{"compound": "CuPt-ordered In2PAs", "space_group": "R3m", "system": "(11-20) surface, 8.5 Å film", "method": "PW91", "remark": "doubtful: it includes the strain energy of another functional's geometry", "γ_surf [J/m2]": 0.50}
{"compound": "Zn2SSe", "space_group": "R3m", "system": "(11-20) surface, 5.9 Å film", "method": "DFT-PBE", "CBM depth below vacuum [eV]": 3.72}
{"compound": "Ba3N", "space_group": "P-31m", "method": "DFT-r2SCAN", "DOS near EF (about ±0.4 eV) [states/eV per atom]": 0.767}
{"compound": "ordered CsYHgSe2.5S0.5", "space_group": "Amm2", "method": "MS2", "remark": "doubtful: it includes the strain energy of another functional's geometry", "alloy formation enthalpy from the Cmcm parent compounds CsYHgSe3 and CsYHgS3 [meV per atom]": 0.134}